Q: What does PBEsol on rescaled r2SCAN geometries give for a self-supporting film (orientation (110), thickness 1.12 nm) of Mo in Im3̄m (5 layers of atoms, upper face decorated with ordered nitrogen adatoms (7.1 nm⁻²), J ∥ [11̄1̄], T = 300 K) (remark: not checked against measurements)?
A: The Sharvin conductance per width GSh/W at a Fermi-level offset of -0.2 eV is 15.2 G₀/nm, the Sharvin conductance per width GSh/W at a Fermi-level offset of -0.1 eV is 15.3 G₀/nm, the Sharvin conductance per width GSh/W at a Fermi-level offset of +0.1 eV is 13.8 G₀/nm and the Sharvin conductance per width GSh/W at a Fermi-level offset of +0.2 eV is 14.7 G₀/nm.

Q: What does PBEsol + non-self-consistent spin-orbit coupling on rescaled r2SCAN geometries give for a self-supporting film (orientation (111), thickness 3.11 nm) of Ir in Fm3̄m (at 300 K, for charge transport in the [101̄] direction in a slab of 14 atomic planes) (remark: not checked against measurements)?
A: The Sharvin conductance per width GSh/W at a Fermi-level offset of -0.2 eV is 66.8 G₀/nm, the Sharvin conductance per width GSh/W at a Fermi-level offset of -0.1 eV is 66.7 G₀/nm, the Sharvin conductance per width GSh/W at a Fermi-level offset of +0.1 eV is 65.8 G₀/nm and the Sharvin conductance per width GSh/W at a Fermi-level offset of +0.2 eV is 66.2 G₀/nm.

Q: What does PBEsol on rescaled r2SCAN geometries give for a self-supporting film (orientation (100), thickness 0.71 nm) of CoSi₂ in Fm3̄m (5 atomic layers, Si-terminated on both sides, T = 300 K, transport along [001]) (remark: not checked against measurements)?
A: The width-normalised Sharvin conductance GSh/W is 7.47 G₀/nm, the Sharvin conductance per unit area is 0.817 ×10¹⁵ S/m², the specific ballistic conductance (G/A) divided by its bulk value is 1.01 and the relative conductivity σ/σ_bulk (constant-τ approximation, same τ for both) is 0.778.